Crystal, Symmetry, Case, Theory, Electron affinity [eV]
CaTi2O4-type magnesium chromite, -, "(001) surface, outermost layer O, subsurface Cr, from the bulk band edges", HSE, 2.37
Cs2ZnBr4, Pnma, "(100) surface, ending in Cs over 2 Br, Br, Zn and Cs, from the bulk band edges", HSE, 1.92
Tl2Cu2Hf3Se8, C2/m, "(100) surface, ending in Se over Tl, from the bulk band edges", r2SCAN+rVV10, 4.63
triclinic nickel hydrazinium sulfate (Ni(N₂H₅)₂(SO₄)₂), "P1̄, No. 2", "(100) surface, outermost layer O (out of SO₂), subsurface H, SO (out of SO₂) and O, from the bulk band edges", r2SCAN+U+rVV10, 3.70